DFT results

| formula | system | theory | remark | activation barrier from the adsorbed reactant [eV] |
|---|---|---|---|---|
| reaction IrCp(CO)2* → Ir(cyclo[CCHCHCHCH])(CO)2* + H* on Ir(111) precovered with 5.6 NH per nm² | lateral cell area: 1.61 nm² | r2SCAN+rVV10//rev-vdW-DF2 | the same calculation in rev-vdW-DF2 missed its lab check on clean surfaces' barriers; the layer rearranges into a lower form than its reference; the layer has a lower arrangement that the search missed; counts from the reactant's rearranged layer; the top may be too high, as its layer is in a higher form than the reactant's; the search may have missed a lower arrangement of the layer | 1.46 |
| the reaction CH3CH(CH3)OH* → CH3CH(CH3)O* + H* on Mo(110) precovered with 2.3 (EtCp) per nm² | 1.75 nm² cell | RPBE//rev-vdW-DF2 | the reactant is unbound in this method, so this means little | 0.58 |